First-principles data

compound; space group; functional; remark; result
LiPuAs2; P21/m; r2SCAN meta-GGA; the magnetic order is undecided; "maximum atomic magnetic moment μ_max 4.82 Bohr magnetons; net magnetization 0.00 T; absolute spin polarisation at the Fermi level 0.00 %; E(lowest non-FM order) − E(FM) -4 meV per magnetic atom"
P-4m2 InGaSb2(112) [zincblende (110)] on C2/m BaBiO3(111); -; r²SCAN+rVV10 with HSE06 band edges; -; "valence band offset of the film with respect to the substrate 0.962 eV; conduction band offset of the film with respect to the substrate 0.486 eV"
hexagonal AgCoO2 (0001) covered by hexagonal GaN (11-20); -; r²SCAN+rVV10 with HSE06 band edges; -; "valence band offset of the film with respect to the substrate -1.34 eV; conduction band offset of the film with respect to the substrate -0.931 eV"
rhombohedral MgAl2Se4 (0001) covered by cubic CeO2 (111); -; r²SCAN+rVV10 with HSE06 band edges; -; "valence band offset of the film with respect to the substrate -1.26 eV; conduction band offset of the film with respect to the substrate 0.256 eV"
cubic YN (100) covered by cubic BAs (100), fit 2; -; r²SCAN+rVV10 with HSE06 band edges; -; "valence band offset of the film with respect to the substrate 0.768 eV; conduction band offset of the film with respect to the substrate 1.46 eV"
P-4m2 Si3Ge(112) [diamond structure (110)] on Fd-3m Ge(110); -; r²SCAN+rVV10 with HSE06 band edges; -; "valence band offset of the film with respect to the substrate -0.673 eV; conduction band offset of the film with respect to the substrate -0.519 eV"
MgPTe3 (2L); -; r²SCAN+rVV10; -; "normal stiffness 36.4 GPa/nm; tangential stiffness 16.6 GPa/nm; interlayer distance between facing atomic planes 3.46 Å"
V-phase Sc2AlSi2(211) surface; -; r2SCAN meta-GGA; -; workfunction 4.13 eV
film of cubic Mo3Si (100) on cubic TiRu (100); -; r²SCAN+rVV10; -; "work of interfacial separation 4.51 J m⁻²; minimum interfacial distance 2.35 Å; contact potential 0.145 eV"
interface between Cu (111) and B-type pentoxide-structured Ta2O5 (110); -; r²SCAN+rVV10 with HSE06 band edges; -; φBn 1.83 eV
NiAl/InP (110) metal-semiconductor junction; -; r2SCAN meta-GGA; -; interfacial energy σ 1.23 J m⁻²
V5Si3/Si (110) metal-semiconductor junction; -; r²SCAN with HSE06 band edges; -; "φBn 0.538 eV; φBp 0.581 eV"
film of tetragonal CaHCl (001) on cubic GaAs (110); -; r²SCAN+rVV10; -; "work of interfacial separation 0.291 J m⁻²; minimum interfacial distance 2.83 Å; potential step due to the interface dipole -0.260 eV"
NiSi/AlGaSb2 (001) metal-semiconductor junction; -; r²SCAN with HSE06 band edges; "this method failed a lab check: a barrier's change between two contacts on one III–V crystal; this method failed a lab check: a barrier's change between two nitrides or other such compounds on Si or Ge"; "φBn 0.495 eV; φBp 0.352 eV"
film of rhombohedral InGaZnO4 (11-20) on orthorhombic InS (010); -; r²SCAN+rVV10; -; "work of interfacial separation 1.51 J m⁻²; minimum interfacial distance 2.19 Å; potential step due to the interface dipole -2.08 eV"
Fe(110) on KCl(001) (rock salt structure); -; r²SCAN+rVV10 with HSE06 band edges; -; φBn 2.38 eV